Calculated properties

Crystal; Symmetry; Case; Method; Remark; Substitutional energy [eV]
GeBi2Sb2Te7; #164; Br-on-Te substitution (Br_Te) (next to 3 Sb), 1 out of 21; PET-OMAD-S (machine-learned potential); doubtful: it includes the strain energy of another functional's geometry; -0.44
Hf4Pt3Au; #6; Hg-on-Au substitution (Hg_Au), 1 out of 4; r²SCAN+rVV10; -; 1.09
Pb3Sn3SeTe5; #10; Al-on-Pb substitution (Al_Pb) (next to 6 Te), 1 out of 6; r²SCAN; -; 0.88
Mg12AuIn3; P4/mmm; Cd substituting for In (site 1 of 2), 1 in 6; r²SCAN; -; 0.25
Y2Ir3Ga; #166; Ge-on-Ga substitution (Ge_Ga), 1 out of 4; DFT-LDA; doubtful: it includes the strain energy of another functional's geometry; -0.06
Hf2TiS4Se2; #164; Br-on-Se substitution (Br_Se), 1 out of 8; DFT-LDA; doubtful: it includes the strain energy of another functional's geometry; -0.79
YAgS2; P3m1; Cd substituting for Ag, 1 in 9; MACE-MPA-0+D3(BJ) (machine-learned potential); -; 0.01
pyrite-type SiN2; -; Cr-on-Si substitution (Cr_Si), 1 out of 16; DFT-LDA; doubtful: it includes the strain energy of another functional's geometry; 3.24
RuRh2Al3; #123; Zn-on-Al substitution (Zn_Al) (8-fold site), 1 out of 12; PET-OMat-S (machine-learned potential); -; 1.33
CoNiSi; #62; Mg-on-Co substitution (Mg_Co), 1 out of 8; GGA-PBEsol; -; 0.74
Ga4BP5; #119; Ge-on-P substitution (Ge_P) (site 2 of 3), 1 out of 25; GGA-PBEsol; -; 1.26
ScRhGa5; #123; Au-on-Rh substitution (Au_Rh), 1 out of 4; OFR2; doubtful: it includes the strain energy of another functional's geometry; 1.73
Hf3FePt12; #123; Zr-on-Hf substitution (Zr_Hf) (site 1 of 2), 1 out of 6; optPBE-vdW; doubtful: it includes the strain energy of another functional's geometry; 0.19
SrLa2Bi9; #123; Mg-on-Bi substitution (Mg_Bi) (site 2 of 4), 1 out of 18; r²SCAN+SOC; doubtful: it includes the strain energy of another functional's geometry; -0.25
LaFeCN; P4/nmm; Ga substituting for Fe, 1 in 8; r²SCAN-L; doubtful: it includes the strain energy of another functional's geometry; 1.03
Y3Pd8Au; #8; Ag-on-Pd substitution (Ag_Pd) (site 4 of 4), 1 out of 24; HSE; -; 0.78
Ruddlesden–Popper Sr3Ti2O7; -; P-on-O substitution (P_O) (site 1 of 3), 1 out of 28; r²SCAN+rVV10; -; 8.17
YSc4Pd5; #123; Au-on-Pd substitution (Au_Pd) (site 2 of 3), 1 out of 20; r²SCAN; -; 0.03
Heusler FeCo2Ge; Fm-3m; Ti substituting for Co, 1 in 16; GGA-PBEsol; doubtful; -0.36
Cr2Se3 (dichromium triselenide); #163; Pt-on-Cr substitution (Pt_Cr) (site 2 of 3), 1 out of 16; r²SCAN; -; 1.97
FeAl6; #63; Pt-on-Fe substitution (Pt_Fe), 1 out of 4; PET-OMat-S (machine-learned potential); -; -0.73
Mg2ZnO3; #131; Al-on-Zn substitution (Al_Zn), 1 out of 8; r²SCAN; doubtful; -2.68
SrCaSn2Te4; P2/m; Bi substituting for Sn (site 1 of 2), 1 in 8; PET-OMat-S (machine-learned potential); -; 0.88
Zr4AuIn3; #123; Ta-on-Zr substitution (Ta_Zr) (next to 8 In and 4 Zr), 1 out of 16; GGA-PBEsol; doubtful; 1.32
Nb3Mo3CN5; #156; P-on-C substitution (P_C), 1 out of 4; r²SCAN+D3(BJ)-ATM+SOC; doubtful: it includes the strain energy of another functional's geometry; 2.30
NbAu2; #191; Co-on-Au substitution (Co_Au), 1 out of 18; DFT-LDA; doubtful: it includes the strain energy of another functional's geometry; 0.17
hexagonal Sb2Te; -; Nb-on-Sb substitution (Nb_Sb) (site 3 of 3), 1 out of 24; optB88-vdW; doubtful: it includes the strain energy of another functional's geometry; 2.16
RuIr3; P63/mmc; Cr substituting for Ru, 1 in 6; r²SCAN; doubtful: a missing or small moment may come from starting with too little spin, or none; -0.64
ordered Ta0.5Nb2.5Ir; #115; Zr-on-Nb substitution (Zr_Nb) (site 2 of 2), 1 out of 20; PET-OMat-S (machine-learned potential); -; 0.05
ZrCuGa; #187; Sc-on-Zr substitution (Sc_Zr) (site 1 of 2), 1 out of 12; HSE; -; 0.00
BaZn3Al4; #123; Si-on-Al substitution (Si_Al), 1 out of 16; SevenNet-0 (machine-learned potential); -; 0.21
YbPdTl; P31m; Zn substituting for Tl, 1 in 9; GGA-PBEsol; -; 0.02